First-principles data

We ran r2SCAN-D4/SMD//B3LYP-D4 with 12 explicit outer waters on the substitution equilibrium [Fe(H2O)6]³⁺ + Br⁻ ⇄ [FeBr(H2O)5]²⁺ + H2O in aqueous medium (remark: the same calculation in ωB97M-V/SMD missed its lab check; the method's mean absolute error on like measurements is 1.9 log units) and found that its log10 of the complex formation constant at 25 °C is 1.1. When the reaction BuSH → SH* + C4H9* (BuSH = butanethiol) on clean Cu(110) surface (simulation cell cross-section 1.08 nm²) is calculated with r2SCAN+rVV10, the dTS(C–S) of the bond cleaved in the reaction is 2.39 Å and the lower limit on the imaginary-mode wavenumber at the TS is 387 1/cm. We ran rev-vdW-DF2//r2SCAN+rVV10 on the etch step (*O)2Si(CH3)2 + HF(g) + NH3(g) → (*O)2SiF(CH3) + CH4(g) + NH3(g) (HF replacing CH3, with NH3 as the proton's relay) on amorphous SiO2 surface bearing 4.1 Si-CH3 groups per square nanometer (fourfold-coordinated Si, initially 1.64/1.65 Å from its O neighbors and 1.84/1.85 Å from its C neighbors, 1.84 Å bond dissociates, 1.45 nm² simulation cell) (remark: not checked against measurements; one patch of a glass that a learned potential made; one site of one small amorphous model) and found that its ΔE_ads of the co-adsorbed reactant pair (negative if favorable) is -1.08 eV and its reaction energy from separated reactants to separated products at the most favorable site found is -2.22 eV. When an O atom (bonded to 2 In and 2 Zn; 2.86 Å from the defect) at interstitial H (charge -1; as H on metal; nearest metals In at 2.0 Å, In at 2.0 Å, Zn at 2.4 Å, Zn at 2.8 Å and In at 3.6 Å) in amorphous In-Ga-Zn oxide (In:Ga:Zn = 5:1:3) is calculated with HSE06 on r2SCAN geometries (remark: such values missed their lab check; a learned potential made the glass; usually not the lowest form at this charge), the ¹⁷O quadrupole coupling constant (C_Q) is 2.04 MHz. We ran DFT-r2SCAN on a Ga atom (bonded to 5 O; 2.61 Å from the defect) at an O vacancy holding two H (charge +2; as one H on metal and a hydroxyl; the missing O was bonded to 2 In, 1 Ga and 1 Zn; nearest metals Ga at 2.0 Å, In at 2.2 Å, Zn at 2.5 Å, In at 2.5 Å and Zn at 3.2 Å) in amorphous InGaZnO4 (remark: not checked against measurements; a learned potential made the glass; without the cell's charged background, about 0.2 eV higher per unit of positive charge; with the core hole its sign may differ) and found that its initial-state ΔBE(Ga 1s) vs. the Ga mean in the defect-free film is -0.01 eV and its initial-state Ga 1s core-level binding energy shift relative to the same atom in the defect-free structure is 0.44 eV. When the N vacancy in AlN (defects of charge +3 at 1×10²⁰ cm⁻³, no scattering by free electrons or holes, mean over crystal directions) is calculated with r2SCAN + T-matrix and Boltzmann transport (remark: this method missed its lab check on dopants that give free carriers; the defect's scattering is probably a little low; a lower structure may have been missed; this charge state may not be the stable one), the relative lowering of the 300 K lattice thermal conductivity is 59 % and the increase in thermal resistivity at 300 K is 4.2 m K/kW. When Fe substituting for Si in 4H-SiC (4H polytype, charge 0, spin 2, on the hexagonal site of Si, about Cs symmetry, nucleus: Si with 4 C at 1.87 to 1.89 Å, 3.1 Å from the atom with the most spin, mean of 4 alike) is calculated with DFT-HSE06, the spin density integrated over the atom's Voronoi cell is 0.020 electrons, the PAW-sphere s spin population of the atom is 0.004 electrons, the p-orbital spin population in the atom's PAW sphere is 0.008 electrons and the d-orbital spin population in the atom's PAW sphere is 0.002 electrons. We ran DFT-r2SCAN on a single O2 molecule in an interstitial position in amorphous 5:1 In-Zn oxide (at a site beside a void where it rests at charge 0 as a triplet O2 molecule, with O bonded to In at 2.37 Å, In at 2.44 Å, and O bonded to no metal) (remark: a learned potential made the glass; not checked against measurements, and a related check on crystals missed; one site in one model; in a larger cell the conduction band may take its electrons; includes a lasting rearrangement of the glass) and found that its effective correlation energy U is 0.26 eV. We ran DFT-PBEsol on tetragonal (P42/nmc) ZrO2 with Ba on 3.12% of the cation sites and compensating vacancies on 1.56% of the O sites (clamped to the polar phase's (111) plane at +2% biaxial strain, in its own lowest orientation, one quasi-random Zr31BaO63 cell) (remark: not checked against measurements; the tetragonal cell is distorted, and is tetragonal only on average) and found that its mean high-frequency relative permittivity is 5.49. When CH3CH(ads) → CH2CH(ads) + H(ads) on Al-terminated Al3Ti(110) is calculated with rev-vdW-DF2 (remark: this method missed its lab check), the reaction barrier measured from the adsorbed reactant is 1.09 eV. We ran r2SCAN-D4//ωB97X-D3(BJ) on the gas-phase ion-pair formation e⁻ + CoClBr → CoBr⁺ + Cl⁻ + e⁻ (remark: not checked against measurements; an electronic state is unsure) and found that its thermodynamic energy threshold E_thr at 0 K is 9.20 eV. We ran RPBE//rev-vdW-DF2 on AlH(CH3)I* dissociation to Al(CH3)I* + H* on the (110) face of the γ phase of TiAl, Al-terminated (remark: the saddle has no imaginary mode on a rigid slab; the saddle is mainly another motion than the bond's breaking) and found that its reaction barrier measured from the adsorbed reactant is 0.12 eV and its transition-state energy relative to the gas-phase reactant is -1.12 eV. When Fe adsorbed on free-standing single-layer 2H-MoS2 is calculated with r2SCAN+rVV10 (remark: not checked against measurements), the binding energy of the free neutral atom to the sheet (positive if bound) is 2.08 eV. We ran HSE06 (partly with r2SCAN force constants) + Boltzmann transport (3- and 4-phonon and isotope scattering) on alpha-BeO (T = 300 K, BTE-RTA) and found that its cutoff phonon mean free path for 10% accumulation of κ_lat is 56 nm, its cutoff phonon mean free path for 50% accumulation of κ_lat is 92 nm and its cutoff phonon mean free path for 90% accumulation of κ_lat is 1000 nm. We ran DFT-r2SCAN on an O atom (bonded to 2 In and 1 Zn; to 2 In and 2 Zn without the defect; 3.44 Å from the defect) at interstitial H (charge -1; as a hydroxyl; nearest metals Zn at 2.2 Å, Zn at 2.4 Å, Zn at 2.4 Å, In at 2.6 Å and Zn at 2.7 Å) in non-crystalline In-Zn oxide of metal composition In:Zn = 1:3 (remark: such values missed their lab check; a learned potential made the glass; it may ionize in a larger cell; metals trap two of the electrons, and in HSE06 such forms are almost never as stable as charge +1; includes a lasting rearrangement of the glass; the sign means little, as η is near 1) and found that its ¹⁷O quadrupole coupling constant (C_Q) is -1.04 MHz and its asymmetry parameter η of the electric field gradient tensor is 0.98. We ran DFT-r2SCAN on HfO2:Lu (Pca2₁, 18.8% cation-site substitution, 4.69% of O sites vacant for charge balance) (at zero stress, single quasirandom Hf26Lu6O61 supercell without domain walls, tensor axes: 1 long axis, 3 along P (P = 0 in fluorite)) (remark: not checked against measurements; the polar phase is strongly distorted; a more distorted form of the stress-free polar phase is lower) and found that its piezoelectric coefficient d33 is 0.4 pm/V, its piezoelectric coefficient d31 is 2.2 pm/V, its piezoelectric coefficient d32 is -1.4 pm/V, its piezoelectric coefficient d15 is 5.3 pm/V, its piezoelectric coefficient d24 is 13.0 pm/V and its piezoelectric strain coefficient d33,f of a laterally clamped film, along c is 0.49 pm/V. We ran PBE0-D3(BJ) on the gas-phase reaction AlH2(iPr) → AlH3 + propene and found that its magnitude of the imaginary frequency at the transition state is 770 1/cm, its breaking C-H bond length in the transition state is 1.704 Å, its breaking Al-C bond length in the transition state is 2.139 Å and its Al-H distance of the forming bond at the TS is 1.668 Å. When Ag at the coincidence interface of Cu(111) with C-terminated 3C-SiC(-1-1-1) (substituting for Cu 0.9 Å from the interface plane, one solute atom per 0.72 nm², matched at 13:9 surface cells, rotated by 13.9°, SiC strained by -1.4% and -1.4%) is calculated with DFT-r2SCAN (remark: not checked against measurements; an idealized interface, with no sites tried inside the SiC), the segregation energy ΔE_seg from a bulk Cu substitutional site (negative if bound) is 0.08 eV. We ran r2SCAN+rVV10 on tetrakis(dimethylamido)hafnium adsorbed on a full inhibitor layer of ethanethiol (bound by EtSH + OH* → C2H5S* + H2O; 3.3 per nm²) on amorphous HfO2 film surface with an areal OH density of 6.7/nm² (simulation cell cross-section 1.19 nm²) (remark: one patch of a glass that a learned potential made) and found that its shortest Hf–S distance between the molecule and an inhibitor (Hf in the molecule, S in the inhibitor) is 3.01 Å, its z(Hf, precursor) − z(top heavy atom, undisturbed layer) is 1.9 Å and its net QTAIM (Bader) charge of the adsorbed species is -0.03 e. When the gas-phase dissociative electron attachment e⁻ + PH2(NEt2) → PH2⁻ + NEt2 is calculated with r2SCAN-D4//ωB97X-D3(BJ) (remark: not checked against measurements), the thermodynamic energy threshold E_thr at 0 K is 1.29 eV. When tetrakis(dimethylamido)hafnium adsorbed on a full inhibitor layer of aniline (bound by aniline → C6H6N* + ½ H2; 2.0 per nm²), less one molecule per cell, on bare Co(0001) (1.47 nm² cell) is calculated with r2SCAN+rVV10 (remark: it binds more strongly between the inhibitors), the closest approach of the molecule's H to any surface Co atom is 2.33 Å, the z(Hf, precursor) − z(top heavy atom, undisturbed layer) is 2.5 Å and the net QTAIM (Bader) charge of the adsorbed species is -0.06 e. When O-site vacancy in amorphous quaternary In–Ga–Zn–O, In:Ga:Zn = 2:3:1 (S2 (174-atom structural model)) is calculated with HSE06 (relaxed in HSE06) + transition-state theory with r2SCAN prefactors (remark: a learned potential made the glass; not checked against measurements; corrected for the glass's own relaxation), the activation energy Ea for diffusion of the defect with charge +2 between 100 and 400 °C is 1.87 eV and the log10 of the pre-exponential factor of the diffusion coefficient in cm²/s, q = +2, from 100 to 400 °C is -1.2. We ran RPBE ΔSCF on r2SCAN+rVV10 geometries on a C atom (in C10H24MoN3; bonded to N and 3 C; one of 2 alike) of reacted Mo(NtBu)2(NMe2)2 (split into C10H24MoN3 (on Mo) and C2H6N (on Mo)) on clean Mo(110) surface (surface coverage 0.65 nm⁻²) (remark: its lab check passed, but had no case like this; other products may be lower) and found that its Fermi-referenced C 1s XPS binding energy calibrated to a single measured peak is 286.16 eV. When gaseous CoO2⁻ (quintet, anion of: cobalt dioxide) is calculated with r2SCAN-D4//ωB97X-D3(BJ) (remark: the singlet is spin-contaminated, so the true gap may differ much), the ΔE_elec(singlet − quintet) is 0.02 eV.